Computed values

copper(110) by DFT (PBEsol) -> E_vac − E_F 4.48 eV
pseudomorphic monolayer of Cu on Ru(0001) by RPBE (remark: the added element's arrangement is assumed) -> E_vac − E_F 4.39 eV
CuAl (C2/m), (110) surface, outer planes as cut: Al/Al/Cu/Al at depths of 0.0/0.5/0.9/1.3 Å, axes: 12.1 × 4.1 × 6.9 Å by rev-vdW-DF2 (remark: not checked against measurements) -> E_vac − E_F 4.56 eV